CH$_3$C(CH$_3$)NCCHN adsorbed on the Co/Si termination of CoSi(100) was studied in rev-vdW-DF2, where its sum of net atomic Bader charges over the adsorbate equals -2.02 e, its work-function difference between the surface with and without the adsorbate, one adsorbate per 1.17 nm² equals -0.54 eV and its harmonic ν$_{max}$ of the adsorbate equals 3030 cm-1.
Within r2SCAN+rVV10, GaEt3 adsorbed on bare bixbyite In2O3(111) (coverage 0.56 per nm², intact) is found to have an adsorbate charge state from Bader charge analysis (net charge, electron gain negative) of 0.00 e and a vacuum level shift ΔE$_{vac}$ due to adsorption of -0.14 eV.
CH$_2$CCCH on Rh(211) was studied in rev-vdW-DF2, where its sum of net atomic Bader charges over the adsorbate equals -0.52 e, its work-function difference between the surface with and without the adsorbate, one adsorbate per 1.07 nm² equals -0.36 eV and its harmonic ν$_{max}$ of the adsorbate equals 3041 cm-1.
Al(N(CH3)2)(EtCp) adsorbed on Al/Co-terminated CoAl(110) was studied in rev-vdW-DF2, where its sum of net atomic Bader charges over the adsorbate equals -0.29 e, its work-function difference between the surface with and without the adsorbate, one adsorbate per 1.6 nm² equals -0.73 eV and its harmonic ν$_{max}$ of the adsorbate equals 3032 cm-1.
butanal adsorbed on amorphous SiO2 with 4.1 F per nm² (non-dissociative adsorption, θ = 0.69 nm⁻²) was studied in r2SCAN+rVV10 (remark: one small patch, and a learned potential made the glass; the surface is metastable, as it has a lower form; at best metastable, as a reacted form is lower in r2SCAN+rVV10), where its adsorbate charge state from Bader charge analysis (net charge, electron gain negative) equals 0.01 e and its vacuum level shift ΔE$_{vac}$ due to adsorption equals -0.27 eV.
atomic Cl adsorbed on 4H-SiC(000-1), with one H on each top C atom (coverage 1.02 per nm²) was studied in r2SCAN+rVV10 (remark: the gap nearly closes, so it's sensitive to the cell and method), where its adsorbate charge state from Bader charge analysis (net charge, electron gain negative) equals -0.62 e, its vacuum level shift ΔE$_{vac}$ due to adsorption equals 2.24 eV and its modulus of the adsorbate's Hirshfeld-projected spin magnetic moment equals 0.28 μB.
Cp adsorbed on Al/Ni-terminated NiAl(110) was studied in rev-vdW-DF2, where its sum of net atomic Bader charges over the adsorbate equals -0.89 e, its work-function difference between the surface with and without the adsorbate, one adsorbate per 0.94 nm² equals -0.81 eV and its harmonic ν$_{max}$ of the adsorbate equals 3101 cm-1.
the cyclo-CH$_2$CH$_2$CH$_2$CHCHCH adsorption structure on Ir(211) was studied in rev-vdW-DF2, where its sum of net atomic Bader charges over the adsorbate equals -0.04 e, its work-function difference between the surface with and without the adsorbate, one adsorbate per 1.09 nm² equals -0.89 eV and its harmonic ν$_{max}$ of the adsorbate equals 3063 cm-1.
Within r2SCAN+rVV10, Al(111) with adsorbed NH$_3$ and no other surface species or termination layer (non-dissociative adsorption, θ = 0.91 nm⁻²) (remark: some Bader basins are ill defined) is found to have an adsorbate charge state from Bader charge analysis (net charge, electron gain negative) of -0.06 e.
the cyclo-C(CH$_2$CH$_3$)CH$_2$CH$_2$CHCH adsorption structure on Co(0001) was studied in rev-vdW-DF2, where its sum of net atomic Bader charges over the adsorbate equals -0.41 e, its work-function difference between the surface with and without the adsorbate, one adsorbate per 0.85 nm² equals -1.17 eV and its harmonic ν$_{max}$ of the adsorbate equals 3005 cm-1.
Within rev-vdW-DF2, atomic F adsorbed on Mo(110) precovered with 6.2 I per nm² (1.12 nm² cell) is found to have a sum of net atomic Bader charges over the adsorbate of -0.72 e, a ΔΦ (after minus before adsorption) of 0.04 eV and a harmonic ν$_{max}$ of the adsorbate of 391 cm-1.
SiH$_3$SiH$_2$ adspecies on the Si termination of TaSi$_2$(10-12) was studied in rev-vdW-DF2, where its sum of net atomic Bader charges over the adsorbate equals -0.82 e, its work-function difference between the surface with and without the adsorbate, one adsorbate per 1.53 nm² equals -0.28 eV and its harmonic ν$_{max}$ of the adsorbate equals 2152 cm-1.